Simulation summary

Tricarbonyl(trimethylenemethane)ruthenium adsorbed on a full inhibitor layer of butylphosphonic acid (bound by BuPO3H2 → PC4H10O3* + ½ H2; 5.7 per nm²) on bare (0001) face of ruthenium (1.57 nm² cell, gas at 10 Pa) was studied in transition-state theory on r2SCAN+rVV10 (remark: not checked against measurements; the reference layer relaxed to a lower form; with estimated vibrations), where its log10 of the equilibrium fractional coverage by the intact molecule, ignoring reactions (250 °C) equals -9.6.

Within HSE06-D3//r2SCAN+rVV10, Ti(NMe2)4 adsorbed on bare bixbyite Y2O3(111) (coverage 0.52 per nm², intact) (remark: not checked against measurements) is found to have an adsorption energy (negative if bound) of -2.99 eV.